Relaxed structures from a DFT study of Ca on Hf's site in HfZrO4 (P-1)

They can include metastable forms and reference structures, such as a clean host or a free molecule. Learned potentials proposed many of the starting structures, and made any amorphous part.

A periodic cell (CaHf11O48Zr12, charge +2), relaxed in DD-RSH-CAM with forces of up to 0.16 eV/Å left:
72
Lattice="-6.0065 5.1987 -5.2178 -6.0416 -5.2094 -5.2139 -3.3502 0.0228 10.493" pbc="T T T"
O -8.606 -0.769 -7.222
Zr -10.347 0.133 -6.564
Hf -7.404 -2.38 -6.312
Hf -7.427 2.804 -6.287
O -9.111 1.696 -6.043
O -6.302 -3.959 -5.255
O -10.969 -1.281 -5.271
O -6.296 1.297 -5.079
O -11.371 1.265 -4.973
O -8.213 -1.63 -4.516
O -8.123 3.534 -4.454
Hf -9.834 -2.818 -4.112
Hf -4.821 2.342 -4.093
Hf -9.81 2.417 -4.092
Ca -4.796 -2.604 -4.048
Zr -6.994 -0.219 -3.682
Zr -12.072 -0.184 -3.571
O -8.628 0.94 -3.334
O -10.543 -1.335 -2.681
O -5.303 3.885 -2.712
O -5.491 -1.183 -2.571
O -5.846 1.396 -2.473
O -5.704 -3.936 -2.39
O -10.911 1.365 -2.381
O -7.814 -1.024 -1.859
O -2.58 -0.892 -1.856
O -7.64 4.287 -1.867
O -12.878 -0.961 -1.737
Zr -14.69 0.127 -1.507
Zr -9.339 0.224 -1.472
Zr -4.276 0.228 -1.492
Hf -6.479 2.83 -1.06
Hf -6.462 -2.367 -1.046
O -3.076 1.759 -0.788
O -8.115 1.687 -0.702
O -8.094 -3.588 -0.639
O -12.937 1.17 -0.401
O -10.081 -1.265 -0.051
O -4.914 -1.277 -0.054
O -10.38 1.312 0.207
O -5.36 1.267 0.159
O -7.271 -1.636 0.767
O -12.904 0.615 0.758
O -7.232 3.595 0.817
O -12.385 -1.69 0.862
Hf -8.908 -2.842 1.135
Hf -8.847 2.424 1.157
Zr -0.856 -0.175 1.512
Zr -10.898 -0.174 1.587
Zr -6.038 -0.227 1.558
O -7.694 0.935 1.93
O -2.508 0.996 1.87
O -7.673 -4.15 2.119
O -9.552 -1.355 2.536
O -4.432 -1.307 2.529
O -9.615 3.886 2.553
O -10.109 -3.841 2.712
O -10.035 1.339 2.79
O -4.878 1.341 2.753
O -6.794 -1.002 3.433
Zr -3.266 0.261 3.712
Zr -8.43 0.233 3.807
Hf -5.554 2.775 4.11
Hf -5.385 -2.282 4.189
O -7.255 1.683 4.552
O -9.278 -1.159 5.114
O -3.896 -1.219 5.11
O -9.154 3.913 5.18
O -4.464 1.318 5.351
O -6.204 -1.693 5.962
Zr -5.205 -0.174 6.757
O -6.87 0.965 7.107

A periodic cell (CaHf11O48Zr12, charge +1, net moment 1 μB), relaxed in DD-RSH-CAM with forces of up to 0.17 eV/Å left:
72
Lattice="-6.0065 5.1987 -5.2178 -6.0416 -5.2094 -5.2139 -3.3502 0.0228 10.493" pbc="T T T"
O -8.607 -0.844 -7.143
Zr -10.334 0.184 -6.634
Hf -7.431 -2.356 -6.303
Hf -7.332 2.824 -6.313
O -9.064 1.706 -6.025
O -10.986 -1.265 -5.312
O -6.436 -3.994 -5.22
O -11.367 1.268 -5.058
O -6.236 1.354 -5.087
O -8.093 3.52 -4.47
O -8.167 -1.689 -4.449
Ca -4.939 -2.702 -4.185
Hf -9.788 2.41 -4.157
Hf -9.842 -2.822 -4.125
Zr -12.088 -0.231 -3.667
Zr -6.939 -0.168 -3.703
O -8.613 0.93 -3.377
O -10.51 -1.354 -2.719
O -5.317 3.917 -2.728
O -5.452 -1.209 -2.632
O -10.921 1.33 -2.519
O -5.786 1.412 -2.496
O -5.795 -3.928 -2.413
O -2.528 -0.855 -1.851
O -12.781 -0.867 -1.774
O -7.725 -0.919 -1.818
O -7.701 4.286 -1.827
Zr -9.347 0.206 -1.519
Zr -4.273 0.204 -1.529
Zr -14.472 0.266 -1.429
Hf -6.453 -2.372 -1.094
Hf -6.503 2.821 -1.081
O -8.154 -3.512 -0.771
O -8.205 1.739 -0.761
O -3.115 1.776 -0.838
O -9.995 -1.297 -0.101
O -4.888 -1.262 -0.098
O -10.469 1.22 0.115
O -5.387 1.272 0.143
O -7.185 -1.709 0.808
O -12.335 -1.648 0.83
O -7.271 3.513 0.799
Hf -8.869 -2.809 1.079
Hf -8.95 2.388 1.134
Zr -10.988 -0.302 1.542
Zr -0.895 -0.185 1.501
Zr -6.03 -0.193 1.554
O -12.101 2.446 1.706
O -7.73 0.891 1.846
O -12.549 1.242 1.802
O -7.759 -4.31 1.867
O -2.618 0.915 1.85
O -9.553 -1.358 2.515
O -4.455 -1.347 2.513
O -9.554 3.89 2.566
O -10.066 -3.819 2.726
O -9.995 1.332 2.78
O -4.919 1.342 2.76
O -6.753 -0.891 3.517
Zr -3.353 0.237 3.708
Zr -8.444 0.27 3.772
Hf -5.56 -2.485 4.023
Hf -5.562 2.839 4.154
O -7.238 -3.463 4.446
O -7.265 1.768 4.476
O -9.306 -1.103 5.085
O -9.088 3.965 5.169
O -4.331 -1.299 5.257
O -4.418 1.301 5.353
Hf -8.027 2.451 6.356
Zr -5.029 -0.026 6.893
O -6.867 0.807 6.987
